{"compound": "rhombohedral CdGaSbTe", "space_group": "R3m", "method": "PET-OMAD-S (machine-learned potential)", "Hill shear modulus [GPa]": 20.84, "E_VRH [GPa]": 53.52, "single-crystal elastic constant C11 [GPa]": 71.16, "single-crystal elastic constant C12 [GPa]": 24.26, "single-crystal elastic constant C13 [GPa]": 24.86, "single-crystal elastic constant C33 [GPa]": 82.84}
{"compound": "La2Pd3TiGe4", "space_group": "C222", "system": "Cd substituting for Pd (5-fold site), 1 in 9", "method": "r2SCAN+SOC", "remark": "doubtful: it includes the strain energy of another functional's geometry", "ΔE_sub [eV]": 1.47}